PET-OMat-S (machine-learned potential) run on Ga7P3Sb4 [R3m, #160] finished: VRH shear modulus G = 31.74 GPa, aggregate Young's modulus Y (VRH) = 79.32 GPa, C11 = 97.96 GPa, C12 = 32.12 GPa, C13 = 25.58 GPa, C33 = 113.1 GPa
WC run on MoNi [P2/m, #10] finished: volume = 13 Å³ per atom